When CaSi3F (P-3m1) (temperature: 300) is calculated with Boltzmann equation in r2SCAN, the r2SCAN BTE lattice thermal conductivity at room temperature, averaged over x, y and z is 13.94 W m⁻¹ K⁻¹, the smallest principal value of the lattice thermal conductivity tensor at room temperature calculated with the r²SCAN functional is 8.42 W m⁻¹ K⁻¹, the r2SCAN anisotropy ratio (max/min) of the lattice thermal conductivity κ_L at room temperature is 2, the average frequency-normalised phonon broadening at room temperature at the r2SCAN level is 0.9 % and the Wigner coherence term as a fraction of the total lattice thermal conductivity at room temperature (r2SCAN, Boltzmann transport) is 1.43 %.